Computed values

crystal & space group & system & method & result & measured \\
\hline
Ga₃InSb₂P₆ & P4̄m2, tetragonal & - & PET-OMAD-S (machine-learned potential) & lowest zone-center optical phonon frequency (negative if imaginary) -25.32 cm-1 & - \\
zirconia & P4₂/nmc, tetragonal & +2.4% (001) biaxial strain & PBE & strain energy Es 20.25 meV per atom; average in-plane stress (tensile positive) 11.65 GPa & - \\
Tl₃ClBr₂ & P6̄m2, hexagonal & - & PET-OMat-S (machine-learned potential) & lowest zone-center optical phonon frequency (negative if imaginary) 18.14 cm-1 & - \\
Al₃Co & P4/mmm, tetragonal & - & PBEsol & B0 113 GPa & - \\
SnPb₂S₂Se & Imm2, orthorhombic & -1.5% (001) biaxial strain & PBEsol & strain energy Es 4.210 meV per atom; average in-plane stress (tensile positive) -1.720 GPa & - \\
gallium nitride & - & +2.4% (0001) biaxial strain & revPBE & calculated minimum vertical band gap 1.537 eV & unstrained GaN (hexagonal, P63mc): band gap = 3.4 eV \\
Mg2Zn3S4Se & R3m & - & PBEsol & lowest zone-center optical phonon frequency (negative if imaginary) 37.37 cm-1; one-third of the trace of the high-frequency dielectric tensor 5.493; mean long-wavelength refractive index 2.344 & - \\
In2GaAl2Sb5 & R3m & +0.5% uniaxial strain along [1-100] & PBE+D3 & strain energy Es 0.154 meV per atom; uniaxial stress σ (positive in tension) 0.314 GPa & - \\